H-decorated asymmetric Σ75 (3 -4 0)/(2 -11 10) grain boundary (52.2°) in bcc W, lowest configuration found in the search, areal density 2.66 solute atoms/nm² / RPBE (remark: not checked against measurements) / average segregation energy per solute atom (reference: most stable site in bulk W, negative if bound): -1.08 eV